Q: What does MACE-MPA-0 (machine-learned potential) give for V2Ru (P-3m1)?
A: The shear modulus (Hill average) is 94.46 GPa, the Young's modulus (Hill average) is 251.3 GPa, the elastic constant C11 is 361.8 GPa, the elastic constant C12 is 174.7 GPa, the elastic constant C13 is 194.1 GPa and the elastic constant C33 is 369.0 GPa.

Task: estimate the r2SCANh result for rhombohedral SnSc2CdO6 (R3) (+1% uniaxial strain along [0001]).
Answer: onset of strong absorption (10 per μm) 5.141 eV, reflectance at 589 nm 11.44 %, refractive index at 589 nm 2.022, extinction coefficient at 589 nm 0.000, refractive index at 193 nm 2.650 and extinction coefficient at 193 nm 0.643

Q: What does mBEEF give for La2CCl2 (P-3m1)?
A: The hole mass (harmonic mean over directions) is 2.458 m_e.

Q: What does PBEsol give for triclinic Sn3Ga2Cd2 (P-1)?
A: The lowest optical phonon at the zone centre (negative if imaginary) is 32.55 cm⁻¹.

Task: estimate the r²SCAN result for cubic Zn4P6N12S (I-43m) (-4.5% uniaxial strain along [111]).
Answer: energy relative to the unstrained cell 19.42 meV/atom and uniaxial stress, positive in tension -11.19 GPa

Task: estimate the HSE06 result for trigonal Zn2Au2Ca3Sb4 (P-3m1).
Answer: density of states within about 0.4 eV of the Fermi level 0.078 states/eV per atom

Task: estimate the PET-MAD-S 1.6 (machine-learned potential) result for orthorhombic AuNb6Mo (Amm2).
Answer: energy of formation 0.0 eV/atom

Q: What does LDA give for orthorhombic Pt4ZrHfSc2La2 (C222) (+6.75% shear strain between [100] and [001])?
A: The density of states within about 0.2 eV of the Fermi level is 0.916 states/eV per atom.

Q: What does r²SCAN give for Mg2Si2SbPAs2 (C2)?
A: The volume is 24 Å³/atom.

Q: What does PBEsol give for monoclinic SnGe4S2Te3 (Cm)?
A: The theoretical smallest direct gap is 0.397 eV.

Task: estimate the HSE06 result for rhombohedral Ga3In3PAs5 (R3) (-0.5% uniaxial strain along [0001]).
Answer: theoretical smallest direct gap 0.527 eV

Q: What does PBEsol+DMFT give for tetragonal In2Co2Ir2ZrHf (P-4m2) (-0.8% biaxial strain in the (001) plane)?
A: The theoretical band gap is 0.0 eV.

Task: estimate the rVV10 result for triclinic C3H7PO2 (P-1) (remark: doubtful).
Answer: mean electron mass 5.33 m_e

Task: estimate the MACE-MPA-0 (machine-learned potential) result for cubic BiAuNi2 (F-43m).
Answer: lowest optical phonon at the zone centre (negative if imaginary) 61.78 cm⁻¹

Q: What does LDA give for triclinic C6Al2Cl10N2S4 (P-1) (-2% uniaxial strain along [001]) (remark: doubtful)?
A: The hole mass (harmonic mean over directions) is 2.416 m_e.

Task: estimate the PBEsol result for orthorhombic Ir3Cu5Rh (Imm2).
Answer: volume 13 Å³/atom

Q: What does SOGGA give for Sr6TaS8 (Fm-3m)?
A: The density of states within about 0.4 eV of the Fermi level is 0.411 states/eV per atom.

Q: What does PBE0 give for tetragonal AlYO2S (P4mm) (-3.6% biaxial strain in the (001) plane)?
A: The theoretical smallest direct gap is 5.321 eV and the median energy of the optical transitions is 10.18 eV.

Q: What does PBEsol give for SnGe5Pb2 (Pmm2)?
A: The density of states within about 0.2 eV of the Fermi level is 0.136 states/eV per atom.

Q: What does HSE06 give for trigonal CdScCsCl6 (P312)?
A: The theoretical smallest direct gap is 5.209 eV.

Q: What does r²SCAN give for cubic AlScBr6 (Fm-3m)?
A: The volume is 34 Å³/atom.

Task: estimate the r²SCAN result for orthorhombic Ga5AsSe4 (Immm).
Answer: theoretical band gap 0.0 eV

Q: What does PBEsol give for orthorhombic Al4PtCo2 (Imm2)?
A: The volume is 13 Å³/atom.

Q: What does r²SCAN give for SrCaPd2Al6 (Amm2)?
A: The volume is 20 Å³/atom.

Task: estimate the PBEsol result for cubic potassium hexafluoropalladate(IV) (K2PdF6) (Fm-3m) (remark: without LO-TO splitting).
Answer: top optical phonon 604 cm-1

Task: estimate the HSE06 result for tetragonal BiSrCs (P4/nmm).
Answer: theoretical smallest direct gap 1.399 eV, hole mass (harmonic mean over directions) 1.022 m_e and median energy of the optical transitions 3.653 eV

Q: What does r²SCAN give for HfCo2NiSi5 (P3m1) (+0.8% uniaxial strain along [0001])?
A: The volume is 14 Å³/atom.

Task: estimate the DD-r2SCANH result for carbon dioxide-III (Cmce).
Answer: theoretical band gap 12.0 eV

Task: estimate the PBEsol result for tetragonal tin dioxide (SnO2) (I4/m) (+2.25% shear strain between [100] and [001]).
Answer: mean electron mass 0.30 m_e
As measured, unstrained SnO2 (P42/mnm) has an electron mass of 0.3 m_e (density-of-states).

Q: What does PBEsol give for orthorhombic InB3N3P (Amm2) (at 6 GPa)?
A: The density of states within about 0.2 eV of the Fermi level is 0.322 states/eV per atom.

Q: What does EAM (force field) give for MoFe5 (P-62m)?
A: The lowest optical phonon at the zone centre (negative if imaginary) is 75.38 cm⁻¹.

Q: What does QSGW give for rock-salt thallium chloride (+2% biaxial strain in the (110) plane)?
A: The theoretical smallest direct gap is 4.231 eV.
Experiment gives unstrained TlCl (CsCl structure, Pm-3m) a smallest direct gap of 3.41 eV (4.2 K, X6+ to X6-).